a (100)-oriented β-Sr2CrO4 surface (on: cation) was studied in r2SCAN+U, where its adsorption energy of NH3 on a metal or metalloid ion equals -0.94 eV. The (001) surface of monoclinic HfV2O6 (hafnium vanadium oxide) (space group C2/m) (on: cation, u: V 2.5) was studied in r2SCAN+U with 2.5 eV on V, where its adsorption energy of NH3 on a metal or metalloid ion equals -0.92 eV. The (010) surface of monoclinic Gd2W4O15 (gadolinium tungsten oxide) (space group P21/c) (on: cation) was studied in r2SCAN+U, where its adsorption energy of NH3 on a metal or metalloid ion equals -1.40 eV. Within DFT (r2SCAN), a (001)-oriented tetragonal ordered Ba0.5Sr0.5TiO3 surface (space group P4/mmm) is found to have an adsorption energy of NH3 on a metal or metalloid ion of -1.06 eV.